{"formula": "Sr2Pt4Ga3Sn", "sg": "P-4m2, tetragonal", "case": "neutral vacant platinum site (site 1 of 3), 30-atom supercell, referenced to the pure elements", "xc": "GGA-PBEsol", "defect formation energy [eV]": 1.20}
{"formula": "Sc2Ga8Al", "sg": "P4/mmm", "case": "neutral Al-on-Ga antisite (site 3 of 3), 44-atom cell, from the pure elements", "xc": "r²SCAN+SOC", "remark": "doubtful: it includes the strain energy of another functional's geometry", "defect formation energy [eV]": 0.08}